Simulation summary

- Zn6S5Se (P1, triclinic): r2SCAN-L computed widest gap near the Fermi level 1.909 eV, computed gap between filled and empty levels 1.909 eV
- TiRuSi (Pnma), Hf substituting for Ti, 1 in 8: BLYP density of states within about 0.4 eV of the Fermi level 0.566 states/eV per atom
- AcHO2 (P2_1/m, monoclinic), (100) surface plane, d_slab = 13.0 Å: HSE06 computed smallest direct gap 4.515 eV
- CaPbTeS (P4/mmm): LDA (remark: doubtful: it includes the strain energy of another functional's geometry) energy of mixing from CaPbTe2 and CaPbS2 in the P4/mmm structure 109.0 meV/atom
- HfS2Cl2, I substituting for Cl in a sheet, 1 in 12: HSE06 computed widest gap near the Fermi level 2.774 eV, computed gap between filled and empty levels 2.774 eV
- In5AlAs2Sb4 (Pm, monoclinic), neutral Sb antisite on the In site (Sb_In) (site 3 of 5), 24-atom cell, chemical potentials of the pure elements: r²SCAN (remark: doubtful) formation energy 1.8 eV
- PtNi2, (001) thin film, ≈11 Å thick, Ni → Fe substitution at the outermost Ni sites: PBEsol+DMFT largest lasting moment of a d shell in the paramagnet 2.861 μB, largest instantaneous moment of a d shell 2.994 μB
- KNaMoO2F4 (P4/nmm, tetragonal), (100) surface plane, d_slab = 12.0 Å: PET-OMat-S (machine-learned potential) (remark: doubtful: the cells may differ in a second way, such as a distortion that only some of them made, so their differences needn't come from the stated change) surface energy 0.2 J/m²
- Pb7F12Br2 (P-6, hexagonal), Sn dopant on a Pb site (Sn_Pb) (4-fold site), site fraction 1/14: r²SCAN substitution energy 0.5 eV
- BaO8Cl2 (Fddd, orthorhombic): r²SCAN computed widest gap near the Fermi level 6.710 eV, computed gap between filled and empty levels 6.710 eV
- BaRh2GeP, (100) thin film, ≈8 Å thick, Rh → Ir substitution at the outermost Rh sites: HISS work function 4.1 eV
- La2Sn2O7 (Fd-3m, cubic), As dopant on an O site (As_O) (next to 4 La), site fraction 1/28: r²SCAN substitution energy 11.6 eV